Computed values

Pb3O4 (Pbam), substitutional gallium impurity at the lead site (site 2 of 2), 1/12 substitution / GGA-PBEsol / calculated widest gap near the Fermi level: 0.860 eV / calculated gap between filled and empty levels: 0.000 eV; vs experiment: undoped Pb3O4 (red lead, P42/mbc): band gap = 2.25 eV
LaScC (Pmmn), neutral nitrogen interstitial, 36-atom simulation cell / r2SCAN+SOC / density of states within about 0.4 eV of the Fermi level: 0.710 states/eV per atom